DFT results

We ran DFT-PBEsol on monoclinic RbIBr (space group Cm) (using the CsIBr cell parameters) and found that its average nearest-neighbor distance is 3.101 angstrom and its average Rb-site bond length (8 nearest neighbors) is 3.796 angstrom.
When cubic cesium lead trichloride (space group Pm-3m) (-3% equibiaxial strain in (001), other strain components zero) is calculated with MACE-MPA-0 (machine-learned potential), the elastic strain energy is 13.32 meV atom⁻¹ and the average in-plane stress (σxx + σyy)/2 (tensile > 0) is -2.039 GPa.
We ran DFT (LDA) on monoclinic Zr8MnNi (space group C2/m) (uniaxial strain ∥ [010]: -0.75%) and found that its DOS near EF (about ±0.2 eV) is 1.232 states/eV per atom.
We ran rev-vdW-DF2 on Hf2VS6 (space group R-3) (+1.5% biaxial strain in the (0001) plane) and found that its strain perpendicular to the (0001) plane is -0.814 %.
We ran DFT-PBEsol on tetragonal Sr4BaS5 (space group I4/m) and found that its harmonic mean of the directional hole effective masses is 0.513 m_0.
We ran DFT-PBEsol on trigonal Mo4Ru3Ni3 (space group P3m1) and found that its atomic volume is 13.5 Å³ per atom.
We ran DFT-PBEsol on Cu2CdGeS2Te2 (space group Ama2) (+2.4% biaxial strain in the (100) plane) and found that its DOS near EF (about ±0.4 eV) is 0.222 states/eV per atom, its elastic strain energy is 8.512 meV atom⁻¹ and its average in-plane stress (σxx + σyy)/2 (tensile > 0) is 2.310 GPa.
When CaPbTeO6 (space group P312) is calculated with DFT-r2SCAN, the second-order elastic constant C13 is 53.83 GPa, the second-order elastic constant C33 is 102.5 GPa, the second-order elastic constant C44 is 43.27 GPa, the Hill-averaged Poisson ratio is 0.293, the longitudinal acoustic velocity (polycrystalline average) is 5.118 km/s and the polycrystalline transverse sound velocity is 2.768 km/s.
When tetragonal PtNiCu3Al5 (space group P4mm) is calculated with DFT (LDA), the DOS near EF (about ±0.2 eV) is 0.228 states/eV per atom.
When trigonal WMo2TiSe8 (space group P3m1) is calculated with r2SCAN+D3(BJ), the K0 is 50 GPa.
When CaP2O4 (space group I4/mmm) is calculated with DFT-HSE06 (remark: doubtful: it includes the strain energy of another functional's geometry), the E_form is -1.57 eV/atom.
When Ba3SrMn2O6 (space group C2) is calculated with DFT (LDA), the DOS near EF (about ±0.4 eV) is 0.193 states/eV per atom, the electron spin polarization in an energy window around EF is -29.46 % and the largest local magnetic moment (spin contribution) is 3.149 Bohr magnetons.
We ran DFT-r2SCAN on Sc2N3 (space group P-3m1) (on the lattice of U2N3) and found that its DOS near EF (about ±0.2 eV) is 0.987 states/eV per atom.
When monoclinic Sc2Ga4AlInO12 (space group C2) (+2% [100] uniaxial strain, lateral dimensions fixed) is calculated with DFT-r2SCAN, the electron band mass is 0.35 m_0.
We ran DFT (LDA) on C6FI2N3O6 (space group C2) and found that its theoretical direct gap Eg,dir is 2.008 eV.
When Ag5Si (space group P-62m) is calculated with DFT-r2SCAN, the E_form is 0.14 eV/atom.
When monoclinic C6Br6 (space group P21/c) is calculated with rVV10, the electron band mass is 0.58 m_0.
We ran r2SCAN+SOC on tetragonal TaCo (space group P4/mmm) (remark: not the ground state) and found that its DOS near EF (about ±0.2 eV) is 0.296 states/eV per atom, its largest local magnetic moment (spin contribution) is 1.670 Bohr magnetons and its maximum absolute site-resolved orbital moment m_orb is 0.096 Bohr magnetons.
We ran DFT-r2SCAN on delta-Pd2Al3 (uniaxial strain ∥ [1-100]: +1%) and found that its ⟨ε⊥⟩ is -0.271 %.
When trigonal RbNaRhF6 (space group P312) is calculated with DFT-r2SCAN, the second-order elastic constant C44 is 15.61 GPa, the largest local magnetic moment (spin contribution) is 0.656 Bohr magnetons, the Hill-averaged Poisson ratio is 0.368, the longitudinal acoustic velocity (polycrystalline average) is 3.216 km/s, the polycrystalline transverse sound velocity is 1.470 km/s and the θD from elastic constants is 187.6 K.
We ran r2SCAN+SOC on trigonal NbVBr6 (space group P-31m) and found that its net magnetic moment μ is 0.25 μB/atom.
We ran MS0 on tetragonal Hf5Bi4 (space group I4/m) (+1.6% equibiaxial strain in (001), other strain components zero) and found that its DOS near EF (about ±0.2 eV) is 0.937 states/eV per atom.
We ran DFT-PBEsol on monoclinic La3AuO6 (space group P2/m) (remark: doubtful) and found that its harmonic mean of the directional hole effective masses is 1.653 m_0.
We ran DFT-PBEsol on cubic CuAlC4N4 (space group P-43m) (remark: doubtful) and found that its harmonic mean of the directional hole effective masses is 4.379 m_0.